Simulation summary

Crystal  Space group  Case  Method  Remark  Result
SiH4* → SiH3* + H* on Si-terminated Mo3Si(110) with 8.9 Si/nm² preadsorbed  -  1.35 nm² surface supercell  rev-vdW-DF2  this method missed its lab check on clean surfaces' barriers; it binds differently on the clean surface  TS energy shift, covered minus clean surface, gas-referenced 1.42 eV
hydroxylated α-Al2O3(0001) surface with 15.3 bridging OH groups per nm²  -  C atom (in C4H10AlO; bonded to 3 H and C; one of 2 alike) of the adsorbed product of the step O-AlEt2* + H2O2 → O-AlEt(OEt)* + H2O (earlier: AlEt3 monomer binds at O-H and loses Et as C2H6), surface coverage 0.73 nm⁻²  r²SCAN ΔSCF on r²SCAN+rVV10 geometries  not checked against measurements; the product may have lower forms  C 1s XPS chemical shift vs. C bonded to 3 H and one C in gaseous triethylaluminium -1.53 eV; carbon 1s initial-state core-level shift relative to C bonded to 3 H and C in gaseous AlEt3 -0.72 eV; final-state part of the C 1s XPS binding-energy shift relative to C bonded to 3 H and C in isolated AlEt3 -0.81 eV
amorphous In-Ga oxide (In:Ga = 1:5)  -  12 In atoms, defect-free, quenched sample 5  HSE06 on r²SCAN geometries  such values missed their lab check, which had only other elements; a learned potential made the glass  mean absolute ¹¹⁵In quadrupolar coupling constant C_Q over all sites 255 MHz; average magnitude of C_Q(¹¹⁵In) for the 5 In atoms bonded to 5 O 235 MHz; average magnitude of C_Q(¹¹⁵In) for the 7 In atoms bonded to 6 O 269 MHz
unsupported (10-10)-oriented slab of 4 cation layers from the P-3m1 hexagonal polymorph of La2O3  -  hkl for a 3.9 × 3.9 × 6.1 Å cell, 2×1 in-plane cell, +2 H2O per face per 48 Å²  HSE06 on r²SCAN+rVV10 geometries  this method missed its lab check; sensitive to the arrangement of H; the k-mesh can miss a band edge  bulk-referenced IP of the surface with the higher vacuum energy 6.21 eV; ionisation energy from the bulk band edge (face with the lower vacuum level) 6.00 eV
4H-SiC  P63mc  Cl on C's site next to P on Si's site, 4H polytype, charge +1, Cs symmetry, local vibrational mode: the 3rd highest of 3, mostly of atoms other than the defect's P, in a phonon gap  DFT (r2SCAN)  its lab check passed, but had no case like this  harmonic wavenumber shift on replacing ¹²C with ¹³C at a neighboring site 1.81 Å from the defect P atom -15.5 cm^-1
subsurface interstitial Cl under the Mo(111) surface  -  1.9 Cl atoms/nm², most stable site 2.15 to 4.3 Å deep  rev-vdW-DF2  -  Cl vib. freq. (fixed host, min. of 3 modes) 291 cm^-1; second lowest of the three Cl normal-mode frequencies in a rigid host 411 cm^-1; ν_max(Cl) (highest of 3 modes, fixed host) 486 cm^-1
amorphous InGaZnO4 with 6.9 OH per nm²  -  band of the symmetric Zn-O stretch of O bonded to Al and two Zn (mixed with the Zn-O stretch of OH bonded to two Zn; In-O stretch of OH bonded to Al and In; one mode per cell) at the reacting site after the step O-AlCl2* + H2O → O-AlCl(OH)* + HCl (earlier: AlCl3 monomer binds at O-H and loses Cl as HCl), 1.2 nm² cell  rev-vdW-DF2  not checked against measurements; one small patch, and a learned potential made the glass; the product may have lower forms; less sure, as it couples to atoms that were held  IR intensity per cell with the field normal to the surface 29 km/mol
c-Si  -  nearest-neighbor Se_Si–N_Si pair, charge 0, spin 1/2, about C3v symmetry, nucleus: Si with 4 Si at 2.35 to 2.37 Å, 3.75 Å from the atom with the most spin, mean of 6 alike  r²SCAN on HSE06 geometries  the cell is far too small for this state; sensitive to the k-mesh; the isotropic part lacks core polarization  ²⁹Si isotropic hyperfine coupling constant -13.4 MHz; A_dip(²⁹Si) (A∥ = A_iso + 2A_dip) -0.66 MHz
clean Pt(111)  -  O atom (bonded to C, and to Pt of the surface; accepting an H bond from O) of intact adsorbed acetylacetone (enol), surface coverage 0.94 nm⁻²  RPBE ΔSCF on r²SCAN+rVV10 geometries  not checked against measurements  core-level O 1s binding-energy shift (relative to O bonded to C in gaseous Hacac, after adding the adsorbate-free surface's work function) -1.32 eV
elementary step Si2Cl6(ads) → SiCl2SiCl3(ads) + Cl(ads) on NiSi(111) terminated by both Ni and Si, at a 1-dimethylamino-2-propoxide precoverage of 1.9 nm⁻²  -  1.54 nm² cell, dmap: 1-dimethylamino-2-propoxide  r²SCAN+rVV10//rev-vdW-DF2  the same calculation in rev-vdW-DF2 missed its lab check on clean surfaces' barriers; the layer has a lower arrangement that the search missed; the saddle is mainly another motion than the bond's breaking  activation energy (Ea) relative to the adsorbed reactant state 0.53 eV; transition-state energy referenced to the vapour-phase reactant -0.05 eV
OH-terminated α-cristobalite SiO2(101) with 4.9 single Si-OH groups per nm²  -  band of the rock of CH3 bonded to C (the highest in wavenumber of 5 such; 2 modes per cell) at the reacting site after the step O-SiMe3* + [AlMe2(OiPr)]2 → O-Al2Me3(OiPr)2* + SiMe4 (earlier: SiMe3(NMe2) binds at O-H and loses NMe2 as HNMe2), 1.6 nm² supercell  DFT (PBEsol)  such values missed their lab check in r2SCAN+rVV10; the product may have lower forms  ω_harm (intensity-weighted mean) 1150 cm^-1
HfO2(-111) (monoclinic, clean surface)  -  band of the rock of CH3 bonded to Si (the highest in wavenumber of 3 such; 3 modes per cell) at the reacting site after the step SiMe3Cl → SiMe3* + Cl*, 1.3 nm² supercell  r²SCAN+rVV10  such values missed their lab check in r2SCAN+rVV10; the product may have lower forms  harmonic wavenumber of the lowest mode in the band 827 cm^-1; highest harmonic frequency in the band 859 cm^-1; ν̃_harm (E ⊥ surface) 849 cm^-1; harmonic frequency for in-plane polarization 855 cm^-1